First-principles data

According to r2SCAN+rVV10, an unsupported (-111) nanosheet comprising 5 cationic layers of m-HfO2 (P21/c) (under -1.5% biaxial strain, clean surfaces) (remark: not checked against measurements; the k-mesh can miss a band edge) has an ionisation energy I (mean of top and bottom faces) of 6.93 eV, an electron affinity χ (two-surface average) of 2.73 eV and a calculated E_gap (counting any surface states) of 4.20 eV.
At the HSE06 on r2SCAN+rVV10 geometries level, an unsupported (001) nanosheet comprising 4 cationic layers of orthorhombic Pca21-ZrO2 (polar axis: c, cell area: 27 Å², H2O uptake: 2 per face per cell, face labels: as-cut polarization) (remark: not checked against measurements; the film left that phase as it relaxed, and what it became depends on the search; sensitive to the arrangement of H; the k-mesh can miss a band edge) shows an ionization potential E_vac − E_VBM at the positively polarized surface of 5.91 eV, an ionization energy of the negative polar surface of 5.93 eV, an electron affinity of the positive polar surface of 0.68 eV, an EA (negative polar face) of 0.70 eV and a calculated E_gap (counting any surface states) of 5.23 eV.
At the HSE06 on r2SCAN+rVV10 geometries level, an unsupported (111) nanosheet comprising 4 cationic layers of orthorhombic Pca21-Hf0.5Zr0.5O2 (c-axis polarization, plane-by-plane Hf/Zr alternation, 1 extra F⁻ on the + surface and as many F in place of O on the − surface per 45 Å² cell) (remark: not checked against measurements; the k-mesh can miss a band edge) shows an ionization potential E_vac − E_VBM at the positively polarized surface of 8.12 eV, an ionization energy of the negative polar surface of 7.68 eV, an electron affinity of the positive polar surface of 2.66 eV, an EA (negative polar face) of 2.21 eV and a calculated E_gap (counting any surface states) of 5.47 eV.